- In2SiO5 [P-1, no. 2], lead atom occupying an indium lattice site (site 4 of 4), 1/8 substitution: DFT (PBEsol) substitution energy 2.45 eV
- NbWS2Se2 [P3m1, no. 156]: GFN1-xTB (tight binding) density of states within about 0.4 eV of the Fermi level 0.585 states/eV per atom
- ordered Cs0.5Rb0.5KLu2P2O [Amm2, no. 38]: hybrid DFT (HSE06) mean distance from Cs to its 14 nearest neighbours 3.815 Å
- YScAg4 [P4/mmm]: optB86b-vdW density of states within about 0.2 eV of the Fermi level 0.452 states/eV per atom
- NiCu8 [I4/mmm]: r²SCAN+rVV10 calculated band gap 0.00 eV
- Ti3Si4C7 [R3m]: DFT (PBEsol) (remark: doubtful) mean electronic relative permittivity 12.82, long-wavelength refractive index (mean over directions) 3.581
- (110)-oriented ScTi2Ru3 surface [P4/mmm, no. 123], 8.7 Å thick film: DFT (r2SCAN) work function 4.37 eV
- BaAu2AlSn [P4/nmm], neutral Al vacancy, 30-atom cell: hybrid DFT (HSE06) density of states within about 0.4 eV of the Fermi level 0.324 states/eV per atom
- (11-20)-oriented CdSnS2 surface [P6_3mc, no. 186], 9.9 Å thick film: hybrid DFT (HSE06) ionization potential 5.69 eV
- AuBiTe3 [Cmc21]: DFT (PBEsol) volume 33.6 Å³ per atom
- ordered Mg0.25Zn0.75Se0.25Te0.75 [Cm, no. 8]: DFT (r2SCAN) volume 28.2 Å³ per atom
- Al2SiS [I-42d, no. 122]: hybrid DFT (HSE06) bulk modulus 71 GPa
- (10-10)-oriented Nb4W3Mo2 surface [P-3m1, no. 164], 15.6 Å thick film: DFT (PBEsol) surface energy 3.34 J/m²
- AlB3PSb3 [Pm, no. 6]: PET-MAD-S 1.6 (machine-learned potential) (remark: doubtful: it relaxed to a cell whose proportions differ from the given one's by over 8%) volume 18.8 Å³ per atom
- Ca2Rh3CuSb4 [P-4m2, no. 115]: r²SCAN+SOC density of states within about 0.4 eV of the Fermi level 0.509 states/eV per atom
- ordered PbS0.4Se0.6 [Immm, no. 71]: OFR2 calculated band gap 0.52 eV
- Heusler TaCo2Al, sodium atom occupying a tantalum lattice site, 1/8 substitution: DFT (r2SCAN) density of states within about 0.4 eV of the Fermi level 0.311 states/eV per atom, spin polarisation near the Fermi level 75.99 %, net spin moment of the cell 12 μB, largest spin moment on one atom 1.030 μB
- Ti6Ga2C [Fm-3m, no. 225]: DFT (PBEsol) (remark: without LO-TO splitting) highest zone-center phonon frequency 643 cm⁻¹
- TaNb2MoC2 [P3m1], Mn substituting for Ta, 1 in 4: SevenNet-0 (machine-learned potential) substitution energy 1.72 eV
- Nb3Co8Pt [P3m1, no. 156], molybdenum atom occupying a niobium lattice site (next to 12 Co, 1 Nb and 3 Pt), 1/9 substitution: PET-OMat-S (machine-learned potential) (remark: not the ground state) substitution energy 0.92 eV
- (100)-oriented BaIrPtGa2 surface [P4/nmm, no. 129], 4.4 Å thick film: hybrid DFT (HSE06) density of states within about 0.2 eV of the Fermi level 0.453 states/eV per atom
- RaIrPtSe4O2 [C2, no. 5]: DFT (r2SCAN) formation energy -0.78 eV per atom
- TiTaAl [P63/mmc]: DFT (PBEsol) formation energy -0.31 eV per atom
- (110)-oriented ScZrRuIr surface [F-43m, no. 216], 6.8 Å thick film: optB88-vdW calculated band gap 0.00 eV
- tantalum pentoxide [Cmmm, no. 65], zirconium atom occupying a tantalum lattice site, 1/8 substitution: DFT (r2SCAN) substitution energy 0.93 eV
- ordered Sn0.3Ge0.6Si0.1 [Cm, no. 8], aluminum atom occupying a tin lattice site (site 1 of 3), 1/9 substitution: DFT (LDA) (remark: doubtful: it includes the strain energy of another functional's geometry) substitution energy 0.10 eV
- HfIrCoAl [I-4m2, no. 119]: BLYP calculated band gap 0.00 eV
- HfZrTaS6 [P312, no. 149]: r²SCAN+D3(BJ) volume 21.3 Å³ per atom
- Sc7Ga5Ge6O30 [P1]: r²SCAN+rVV10 (remark: doubtful: it includes the strain energy of another functional's geometry) formation energy -2.66 eV per atom
- ordered Ba0.5Sr0.5O [P-6m2, no. 187], phosphorus atom occupying an oxygen lattice site, 1/18 substitution: DFT (r2SCAN) lattice constant a 3.730 Å, lattice constant c 6.478 Å, mean distance from the doped site to its 6 nearest neighbours 2.909 Å, change in volume per atom 4.158 %
- ScRu2P2 [I4/mmm, no. 139]: DFT (PBEsol) elastic constant C33 343.0 GPa, elastic constant C44 71.64 GPa, Poisson's ratio (Hill average) 0.290, longitudinal speed of sound in a polycrystal 6.874 km/s, transverse speed of sound in a polycrystal 3.737 km/s, elastic Debye temperature 509.4 K
- RuIrCo3, (010) surface slab, approximately 7 Å thick, indexed in the unit cell of the ordered structure: hybrid DFT (HSE06) (remark: doubtful) work function 4.43 eV